Calculated properties

* model Ru native oxide: disordered RuO2 overlayer on Ru(0001), 3.8 OH per nm², reaction C4H9S* → C4H9* + S* at a full inhibitor layer of butanethiol (bound by BuSH + OH* → C4H9S* + H2O; 3.8 per nm²), surface cell area 1.57 nm²: r2SCAN+rVV10 (remark: its electronic state is in doubt; one patch of a glass that a learned potential made) S-C distance at the transition state (a bond that the reaction breaks) 2.47 Å, lower bound on the transition state's imaginary frequency 286 cm-1
* bare (100) face of TiC, reaction C4H9S* → C4H9* + S* at a full inhibitor layer of butanethiol (bound by BuSH → C4H9S* + H*; 2.5 per nm²), surface cell area 1.21 nm²: r2SCAN+rVV10 S-C distance at the transition state (a bond that the reaction breaks) 2.52 Å, lower bound on the transition state's imaginary frequency 283 cm-1